Rb4SbBr in C2/c by r2SCAN+rVV10 => electric field gradient (EFG) Vzz at antimony nuclei 5.78 ×10²¹ V/m², asymmetry parameter of the electric field gradient at Sb 0.28, Sb quadrupolar coupling constant CQ (absolute value) 75.8 MHz, highest-frequency Sb NQR line 22.4 MHz, electric field gradient (EFG) Vzz at bromine nuclei -0.45 ×10²¹ V/m², asymmetry parameter of the electric field gradient at Br 0.52
SnWO4 in P213 by DFT (r2SCAN) => electric field gradient (EFG) Vzz at tin nuclei -21.1 ×10²¹ V/m², asymmetry parameter of the electric field gradient at Sn 0.00, electric field gradient (EFG) Vzz at tungsten nuclei 3.68 ×10²¹ V/m², asymmetry parameter of the electric field gradient at W 0.00
YSc2Rh in Immm by DFT (r2SCAN) => electric field gradient (EFG) Vzz at rhodium nuclei -9.14 ×10²¹ V/m², asymmetry parameter of the electric field gradient at Rh 0.38
filled skutterudite NdOs4Sb12 by DFT (r2SCAN) => electric field gradient (EFG) Vzz at neodymium nuclei 0.00 ×10²¹ V/m², electric field gradient (EFG) Vzz at antimony nuclei -21.7 ×10²¹ V/m², asymmetry parameter of the electric field gradient at Sb 0.47, Sb quadrupolar coupling constant CQ (absolute value) 285 MHz, highest-frequency Sb NQR line 82.3 MHz